Computed values

Formula	System	Method	Remark	⁶⁷Zn quadrupole coupling constant (C_Q) [MHz]	Quadrupole asymmetry parameter η
amorphous InGaZnO4 (cooled at 270 K/ps)	Zn atom (bonded to 4 O; 3.80 Å from the defect) at interstitial H (charge -1; as H on metal; nearest metals In at 1.8 Å, Zn at 2.1 Å, In at 2.8 Å, Ga at 3.1 Å and Zn at 3.3 Å)	r²SCAN	such values missed their lab check; a learned potential made the glass; usually not the lowest form at this charge; includes a lasting rearrangement of the glass	-26.9	0.62